Simulation summary

orthorhombic Nb$_{2}$SbO$_{7}$F (space group Cmmm) was studied in B3PW91, where its calculated bandgap energy equals 3.44 eV.
Within HSE06 hybrid DFT, cubic ScHfIrCo (space group F-43m) is found to have a calculated bandgap energy of 0.00 eV.
Within HSE12s, tetragonal Ti$_{2}$Ni$_{2}$Al (100) (space group P4/mbm) (13.4-Å-thick slab) is found to have a calculated bandgap energy of 0.00 eV.
Within BEEF-vdW, tetragonal SrPdZnGa$_{2}$ (space group I-4m2) is found to have a calculated bandgap energy of 0.00 eV.
Within HSE06 hybrid DFT, monoclinic Ba$_{2}$CdB$_{2}$O$_{6}$ (100) (space group C2/m) (8.5-Å-thick slab) is found to have a calculated bandgap energy of 4.08 eV.
cubic TaTi$_{3}$Ru$_{4}$ (space group Im-3m) was studied in HSE06 hybrid DFT, where its calculated bandgap energy equals 0.00 eV.
Within HSE06 hybrid DFT, rhombohedral CaCd$_{2}$TeO$_{6}$ (space group R3) is found to have a calculated bandgap energy of 3.36 eV.
Within HSE06 hybrid DFT, monoclinic CsAg$_{3}$Se$_{2}$ (100) (space group C2/m) (7.6-Å-thick slab) is found to have a calculated bandgap energy of 1.19 eV.
Within r2SCAN meta-GGA, orthorhombic Rb$_{2}$Co$_{2}$NiS$_{4}$ (110) (space group Fmmm) (9.8-Å-thick slab) is found to have a calculated bandgap energy of 0.27 eV.
Within r2SCAN meta-GGA, cubic MgZrRhZn (110) (space group F-43m) (9.1-Å-thick slab) is found to have a calculated bandgap energy of 0.00 eV.
A (0 1 0) slab of InGaAl3P5 (space group Imm2, #44) (7.8 Å slab) was studied in DFT (PBEsol), where its calculated bandgap energy equals 1.14 eV.
A freestanding sheet of orthorhombic vanadium(IV) sulfide (space group Cmce) (thickness of 4 layers) was studied in mBEEF (remark: doubtful: so small a gap may close between the k-points), where its calculated bandgap energy equals 0.02 eV.
The (100) surface of LaSeCl (space group Pnma) (11.3 Å film) was studied in r2SCAN+SOC, where its calculated bandgap energy equals 1.61 eV.
Within HSE06 hybrid DFT, the (100) surface of Sn2Si3C2Ge3 (space group I-4m2) (7.5 Å film) is found to have a calculated bandgap energy of 0.00 eV.
Ga4SiO8 (space group C2/m) was studied in DFT (PBEsol), where its calculated bandgap energy equals 2.61 eV.
Within HISS, monoclinic TaNi$_{2}$Te$_{3}$ (space group P2$_{1}$/m) is found to have a calculated bandgap energy of 0.00 eV.
cubic TaOsSb (110) (space group F-43m) (8.7-Å-thick slab) was studied in r2SCAN meta-GGA, where its calculated bandgap energy equals 0.00 eV.
Within MGGAC, rhombohedral Ba$_{4}$Pd$_{4}$LiAg$_{3}$Zn$_{4}$ (space group R3m) is found to have a calculated bandgap energy of 0.00 eV.
The (100) surface of MgHg2S3 (space group Cmc21) (12.3 Å film) was studied in HSE06 hybrid DFT, where its calculated bandgap energy equals 2.34 eV.
rhombohedral SrNiAl$_{2}$ (11-20) (space group R-3m) (12.5-Å-thick slab) was studied in HSE06 hybrid DFT, where its calculated bandgap energy equals 0.00 eV.
monoclinic Pb$_{3}$Sn$_{2}$Se$_{2}$Te$_{3}$ (space group C2/m) was studied in HSE06 hybrid DFT, where its calculated bandgap energy equals 0.44 eV.
Within HSE12s, tetragonal Ca$_{5}$Mg$_{4}$Y (101) (space group P4/mmm) (3.8-Å-thick slab) is found to have a calculated bandgap energy of 0.00 eV.
monoclinic SrV$_{2}$MoO$_{8}$ (space group C2/m) was studied in HSE06 hybrid DFT, where its calculated bandgap energy equals 0.78 eV.
The (110) surface of TiV2Mo (space group Fm-3m) (4.3 Å film) was studied in HSEsol, where its calculated bandgap energy equals 0.00 eV.